Relaxed structures from a DFT study of Al on Y's site next to interstitial O in Y2O3 (Ia-3)

They can include metastable forms, forms that only their symmetry keeps from distorting, and reference structures, such as a clean host or a free molecule. Many lattices were held, and may come from another functional. Learned potentials proposed many of the starting structures, and made any amorphous part.

A supercell with the defect (1 Al, 49 O and 31 Y atoms), relaxed in r2SCAN:
81
Lattice="0 10.6089 0 0 0 -10.6089 -10.6089 0 0" pbc="T T T"
Y -10.577 0.028 -10.568
Y -2.652 2.314 -10.592
Y -7.938 8.328 -10.573
Y -5.185 10.509 -10.606
O -6.577 1.5 -9.956
O -3.818 3.946 -9.569
O -9.122 6.701 -9.564
O -1.471 9.238 -9.563
O -4.326 6.881 -9.254
O -1.028 1.492 -9.216
O -9.628 3.871 -9.23
O -3.903 1.037 -9.087
O -6.706 4.275 -9.108
O -1.398 6.363 -9.128
O -6.5 9.362 -9.12
O -9.173 9.568 -8.955
O -7.569 1.4 -8.853
Y -5.346 2.632 -8.27
Y -0.009 7.942 -8.284
Y -8.315 5.308 -7.96
Y -3.005 5.315 -7.958
Y -2.289 0 -7.936
Al -7.863 10.34 -7.926
Y -10.525 2.601 -7.624
Y -5.358 8.023 -7.637
O -9.037 0.823 -6.862
O -1.351 4.232 -6.839
O -6.702 6.409 -6.817
O -3.953 9.566 -6.804
O -4.229 3.861 -6.72
O -9.586 6.776 -6.675
O -1.052 9.094 -6.676
O -6.104 1.687 -6.474
O -7.032 9.387 -6.532
O -9.09 3.871 -6.362
O -3.845 6.709 -6.37
O -1.403 1.362 -6.345
Y -5.323 0.031 -5.331
Y -7.886 2.262 -5.334
Y -2.652 2.98 -5.344
Y -5.319 5.298 -5.335
Y 0 5.268 -5.31
Y -7.987 7.636 -5.326
Y -2.663 8.29 -5.308
Y -10.539 10.564 -5.317
O -3.786 1.365 -4.264
O -6.807 3.929 -4.256
O -1.492 6.666 -4.274
O -9.085 9.215 -4.2
O -6.364 6.821 -3.96
O -9.549 1.473 -3.948
O -1.06 3.786 -3.946
O -4.258 9.111 -3.938
O -6.668 1.015 -3.766
O -3.935 4.255 -3.844
O -9.236 6.348 -3.834
O -1.348 9.551 -3.821
Y -5.304 2.647 -2.989
Y -10.602 7.949 -2.984
Y -7.616 5.311 -2.666
Y -2.322 5.29 -2.673
Y -2.966 10.608 -2.678
Y -8.277 0.005 -2.615
Y -0.008 2.635 -2.331
Y -5.302 7.938 -2.333
O -1.355 1.026 -1.47
O -9.255 4.275 -1.511
O -3.934 6.331 -1.503
O -6.643 9.537 -1.461
O -4.24 1.471 -1.368
O -6.363 3.831 -1.39
O -1.058 6.797 -1.394
O -9.551 9.112 -1.312
O -1.504 3.92 -1.062
O -3.763 9.198 -1.081
O -9.121 1.394 -1.044
O -6.81 6.698 -1.037
Y -8.033 3.055 -0.001
Y -5.322 5.295 -0.003
Y -0.025 5.32 -0.01
Y -2.641 7.603 -0.011

A supercell with the defect (1 Al, 49 O and 31 Y atoms), relaxed in HSE06:
81
Lattice="0 10.6089 0 0 0 -10.6089 -10.6089 0 0" pbc="T T T"
Y -10.581 0.03 -10.573
Y -2.654 2.312 -10.594
Y -7.939 8.327 -10.578
O -6.585 1.492 -9.93
O -3.818 3.945 -9.566
O -9.123 6.699 -9.561
O -1.465 9.238 -9.559
O -1.03 1.492 -9.219
O -9.617 3.871 -9.23
O -4.309 6.872 -9.248
O -3.904 1.038 -9.092
O -6.703 4.271 -9.108
O -1.394 6.364 -9.129
O -6.482 9.325 -9.143
O -9.171 9.56 -8.961
O -7.566 1.382 -8.866
Y -5.336 2.638 -8.266
Y -0.008 7.941 -8.284
Y -8.315 5.306 -7.96
Y -3.007 5.318 -7.957
Y -2.287 -0.001 -7.939
Al -7.877 10.339 -7.92
Y -10.533 2.607 -7.623
Y -5.356 8.021 -7.639
O -9.047 0.819 -6.852
O -1.353 4.235 -6.832
O -6.7 6.408 -6.812
O -3.954 9.566 -6.801
O -4.225 3.867 -6.716
O -9.58 6.771 -6.675
O -1.057 9.095 -6.677
O -6.106 1.689 -6.476
O -7.032 9.378 -6.546
O -1.403 1.365 -6.35
O -9.096 3.868 -6.364
O -3.845 6.709 -6.366
Y -5.317 0.041 -5.333
Y -7.886 2.261 -5.335
Y -2.65 2.988 -5.34
Y -5.316 5.303 -5.331
Y 0.001 5.271 -5.309
Y -7.988 7.631 -5.326
Y -2.665 8.294 -5.306
Y -10.545 10.567 -5.316
O -3.788 1.368 -4.264
O -6.803 3.931 -4.254
O -1.489 6.668 -4.269
O -9.092 9.214 -4.206
O -6.365 6.822 -3.956
O -9.551 1.469 -3.947
O -1.058 3.792 -3.943
O -4.259 9.115 -3.936
O -6.672 1.022 -3.771
O -3.932 4.256 -3.843
O -9.235 6.351 -3.835
O -1.354 9.551 -3.82
Y -5.305 2.65 -2.993
Y -10.605 7.95 -2.988
Y -2.972 0 -2.677
Y -7.612 5.311 -2.665
Y -2.317 5.292 -2.67
Y -8.283 0.006 -2.622
Y -0.007 2.637 -2.327
Y -5.302 7.941 -2.329
O -1.358 1.031 -1.468
O -9.249 4.271 -1.505
O -3.93 6.337 -1.499
O -6.649 9.538 -1.466
O -4.239 1.47 -1.372
O -6.36 3.837 -1.389
O -1.055 6.796 -1.391
O -9.552 9.119 -1.318
O -1.499 3.921 -1.061
O -3.767 9.202 -1.076
O -9.125 1.394 -1.048
O -6.804 6.697 -1.038
Y -8.029 3.053 -0.001
Y -5.319 5.296 -0.001
Y -0.022 5.32 -0.008
Y -2.64 7.603 -0.01
Y -5.194 10.514 -0.002

A supercell with the defect (1 Al, 49 O and 31 Y atoms), relaxed in PBEsol:
81
Lattice="0 10.6089 0 0 0 -10.6089 -10.6089 0 0" pbc="T T T"
Y -10.582 0.029 -10.572
Y -2.655 2.307 -10.593
Y -7.94 8.331 -10.58
O -6.571 1.504 -9.964
O -3.823 3.941 -9.566
O -9.128 6.701 -9.562
O -1.467 9.236 -9.56
O -1.033 1.488 -9.216
O -9.622 3.873 -9.226
O -4.314 6.869 -9.247
O -3.904 1.035 -9.095
O -6.707 4.277 -9.113
O -1.397 6.363 -9.131
O -6.494 9.349 -9.131
O -9.177 9.564 -8.966
O -7.552 1.411 -8.862
Y -5.347 2.633 -8.276
Y -0.009 7.942 -8.288
Y -8.319 5.308 -7.96
Y -3.011 5.314 -7.958
Y -2.285 0 -7.938
Al -7.856 10.34 -7.925
Y -10.533 2.607 -7.618
Y -5.353 8.017 -7.631
O -9.042 0.835 -6.856
O -1.356 4.233 -6.829
O -6.702 6.41 -6.807
O -3.952 9.563 -6.797
O -4.228 3.861 -6.718
O -9.58 6.773 -6.675
O -1.056 9.101 -6.679
O -6.112 1.683 -6.478
O -7.02 9.376 -6.526
O -9.099 3.872 -6.363
O -3.848 6.708 -6.37
O -1.403 1.365 -6.348
Y -5.321 0.037 -5.33
Y -7.886 2.262 -5.332
Y -2.652 2.989 -5.341
Y -5.316 5.299 -5.333
Y 0 5.272 -5.309
Y -7.986 7.628 -5.322
Y -2.664 8.296 -5.308
Y -10.543 10.566 -5.316
O -3.795 1.369 -4.262
O -6.797 3.928 -4.253
O -1.484 6.67 -4.268
O -9.096 9.214 -4.2
O -6.365 6.812 -3.954
O -9.549 1.466 -3.946
O -1.06 3.796 -3.943
O -4.254 9.117 -3.935
O -6.673 1.022 -3.773
O -3.93 4.254 -3.846
O -9.234 6.351 -3.837
O -1.352 9.55 -3.827
Y -5.304 2.648 -2.995
Y -10.605 7.949 -2.99
Y -7.608 5.31 -2.664
Y -2.314 5.291 -2.67
Y -2.973 10.607 -2.68
Y -8.286 0.006 -2.62
Y -0.008 2.637 -2.324
Y -5.3 7.937 -2.328
O -1.36 1.03 -1.466
O -9.25 4.272 -1.503
O -3.928 6.334 -1.495
O -6.646 9.531 -1.463
O -4.239 1.463 -1.371
O -6.361 3.839 -1.392
O -1.058 6.791 -1.393
O -9.55 9.12 -1.316
O -1.496 3.918 -1.063
O -3.767 9.196 -1.085
O -9.131 1.396 -1.049
O -6.8 6.698 -1.039
Y -8.032 3.058 0
Y -5.32 5.294 -0.002
Y -0.023 5.319 -0.008
Y -2.641 7.598 -0.01
Y -5.185 10.507 -0.004

A supercell with the defect (1 Al, 49 O and 31 Y atoms), relaxed in RPBE:
81
Lattice="0 10.6089 0 0 0 -10.6089 -10.6089 0 0" pbc="T T T"
Y -10.578 0.03 -10.567
Y -2.653 2.314 -10.592
Y -7.937 8.325 -10.574
Y -5.177 10.499 -10.602
O -6.579 1.501 -9.981
O -3.81 3.949 -9.576
O -9.116 6.696 -9.569
O -1.481 9.242 -9.565
O -4.327 6.893 -9.258
O -1.026 1.501 -9.218
O -9.633 3.865 -9.231
O -3.907 1.032 -9.078
O -6.701 4.286 -9.103
O -1.395 6.358 -9.121
O -6.491 9.347 -9.122
O -9.182 9.566 -8.952
O -7.577 1.407 -8.863
Y -5.347 2.632 -8.274
Y -0.01 7.941 -8.282
Y -8.315 5.308 -7.959
Y -3.003 5.312 -7.958
Y -2.289 -0.001 -7.934
Al -7.862 10.342 -7.919
Y -10.526 2.601 -7.621
Y -5.354 8.019 -7.638
O -9.05 0.83 -6.859
O -1.35 4.237 -6.846
O -6.699 6.406 -6.821
O -3.955 9.568 -6.81
O -4.233 3.85 -6.72
O -9.588 6.784 -6.67
O -1.05 9.088 -6.672
O -6.11 1.682 -6.481
O -7.035 9.386 -6.516
O -9.085 3.875 -6.356
O -3.836 6.702 -6.366
O -1.412 1.36 -6.337
Y -5.325 0.028 -5.332
Y -7.887 2.263 -5.332
Y -2.653 2.98 -5.344
Y -5.318 5.296 -5.336
Y 0.001 5.269 -5.309
Y -7.985 7.637 -5.324
Y -2.663 8.288 -5.306
Y -10.541 10.565 -5.313
O -3.782 1.362 -4.271
O -6.812 3.932 -4.261
O -1.497 6.664 -4.277
O -9.079 9.219 -4.198
O -6.358 6.828 -3.963
O -9.554 1.48 -3.95
O -1.056 3.78 -3.95
O -4.263 9.104 -3.942
O -6.666 1.013 -3.759
O -3.937 4.259 -3.837
O -9.238 6.346 -3.826
O -1.346 9.556 -3.813
Y -5.303 2.647 -2.987
Y -10.602 7.95 -2.981
Y -2.966 0 -2.681
Y -7.613 5.313 -2.667
Y -2.321 5.29 -2.673
Y -8.276 0.007 -2.612
Y -0.009 2.635 -2.332
Y -5.3 7.938 -2.335
O -1.354 1.021 -1.476
O -9.257 4.282 -1.52
O -3.934 6.328 -1.51
O -6.64 9.539 -1.467
O -4.244 1.475 -1.365
O -6.356 3.831 -1.391
O -1.052 6.803 -1.39
O -9.556 9.105 -1.307
O -1.509 3.922 -1.058
O -3.752 9.2 -1.083
O -9.12 1.395 -1.043
O -6.814 6.695 -1.033
Y -8.035 3.063 -0.007
Y -5.319 5.297 -0.004
Y -0.025 5.321 -0.01
Y -2.639 7.604 -0.011
